| Crystal | System | Method | Remark | Thermodynamic threshold (T = 0 K) [eV] |
|---|---|---|---|---|
| the gas-phase dissociative ionization e⁻ + Fe(CO)3(CNMe) → Fe(CO)2(CNMe) + CO⁺ + 2 e⁻ | CNMe: methyl isocyanide | ωB97M-V//ωB97X-D3(BJ) | not checked against measurements; the double hybrid and the other functionals disagree; a ground state's spin is unsure | 15.53 |
| the gas-phase dissociative electron attachment e⁻ + SiH3(NH2) → SiH2(NH2)⁻ + H | - | PBE0-D3(BJ)//ωB97X-D3(BJ) | not checked against measurements | 2.77 |
| the gas-phase dissociative ionization e⁻ + SnH3Cl → SnH3 + Cl⁺ + 2 e⁻ | - | ωB97M-V//ωB97X-D3(BJ) | not checked against measurements | 16.94 |
| dissociative electron capture by gaseous TaOF$_{2}$ to give TaF$_{2}$⁻ and atomic oxygen | - | B2GP-PLYP-D3(BJ)//ωB97X-D3(BJ) | not checked against measurements; a ground state's spin is unsure | 6.76 |
| gas-phase dissociative electron attachment e⁻ + Ti(NMe2)3 → Ti(NMe2)2⁻ + NMe2 | - | ωB97M-V//ωB97X-D3(BJ) | not checked against measurements | 3.17 |
| gas-phase dissociative ionization e⁻ + CH2SiMe3 → SiMe3⁺ + CH2 + 2 e⁻ | parent molecule: trimethylsilylmethyl radical | r2SCAN-D4//ωB97X-D3(BJ) | not checked against measurements | 10.44 |
| dissociative electron capture by gaseous TaBr$_{5}$ to give TaBr$_{4}$⁻ and atomic bromine | - | r2SCAN-D4//ωB97X-D3(BJ) | not checked against measurements | 1.02 |
| gas-phase dissociative electron attachment e⁻ + Zr(vinyl)Cl3 → Zr(vinyl)Cl2 + Cl⁻ | - | PBE0-D3(BJ)//ωB97X-D3(BJ) | not checked against measurements | 1.34 |